DFT results

When an overlayer of NO on Al-terminated Ni₂Al₃(101̄1) (1.21 nm² cell) is calculated with rev-vdW-DF2 (remark: not checked against measurements), the mean adsorption energy per adsorbate at 0.8 per nm² (negative values mean binding) is -4.19 eV, the mean adsorption energy per adsorbate at 4.1 per nm² (negative values mean binding) is -4.11 eV and the mean adsorption energy per adsorbate at 9.1 per nm² (negative values mean binding) is -3.66 eV. We ran rev-vdW-DF2 on an adlayer of AlCl on Al/Cu-terminated θ-CuAl2(101) (1.41 nm² cell) (remark: not checked against measurements) and found that its mean adsorption energy per adsorbate at 0.7 per nm² (negative values mean binding) is -1.90 eV, its mean adsorption energy per adsorbate at 4.3 per nm² (negative values mean binding) is -1.99 eV, its mean adsorption energy per adsorbate at 5.7 per nm² (negative values mean binding) is -1.99 eV, its mean adsorption energy per adsorbate at 7.1 per nm² (negative values mean binding) is -1.99 eV, its mean adsorption energy per adsorbate at 8.5 per nm² (negative values mean binding) is -1.97 eV and its mean adsorption energy per adsorbate at 9.9 per nm² (negative values mean binding) is -1.89 eV. We ran rev-vdW-DF2 on a C6H8 (1,3-cyclohexadiene) adlayer on Ir(100) (1.19 nm² cell, chd: 1,3-cyclohexadiene) (remark: not checked against measurements) and found that its mean adsorption energy per adsorbate at 0.8 per nm² (negative values mean binding) is -2.98 eV, its mean adsorption energy per adsorbate at 1.7 per nm² (negative values mean binding) is -2.96 eV, its mean adsorption energy per adsorbate at 2.5 per nm² (negative values mean binding) is -2.50 eV and its mean adsorption energy per adsorbate at 3.4 per nm² (negative values mean binding) is -2.29 eV. When an adlayer of vtms on Al/Cu-terminated η2-CuAl(001) (axes b < c < a) (1.48 nm² cell, vtms: vinyltrimethylsilane, SiC5H12) is calculated with r2SCAN+rVV10//rev-vdW-DF2 (remark: not checked against measurements; a forced packing, past saturation), the mean adsorption energy per adsorbate at 4.1 per nm² (negative values mean binding) is -0.10 eV. We ran RPBE//rev-vdW-DF2 on an adlayer of NO on Al/Ru-terminated RuAl(110) (1.01 nm² cell) (remark: not checked against measurements; at best metastable in rev-vdW-DF2) and found that its mean adsorption energy per adsorbate at 9.9 per nm² (negative values mean binding) is -1.90 eV and its mean adsorption energy per adsorbate at 15.8 per nm² (negative values mean binding) is -0.85 eV. When CO on Rh(100) (1.16 nm² cell) is calculated with optB88-vdW//rev-vdW-DF2 (remark: a forced packing, past saturation; lies above a mixture of thinner and denser layers in rev-vdW-DF2), the mean adsorption energy per adsorbate at 14.6 per nm² (negative values mean binding) is -1.51 eV. We ran rev-vdW-DF2 on MoO₂ on Mo(111) (1.2 nm² cell) (remark: not checked against measurements) and found that its mean adsorption energy per adsorbate at 0.8 per nm² (negative values mean binding) is -7.39 eV, its mean adsorption energy per adsorbate at 2.5 per nm² (negative values mean binding) is -7.55 eV, its mean adsorption energy per adsorbate at 3.3 per nm² (negative values mean binding) is -7.37 eV, its mean adsorption energy per adsorbate at 5.0 per nm² (negative values mean binding) is -7.24 eV, its mean adsorption energy per adsorbate at 5.8 per nm² (negative values mean binding) is -6.91 eV and its mean adsorption energy per adsorbate at 6.7 per nm² (negative values mean binding) is -6.66 eV.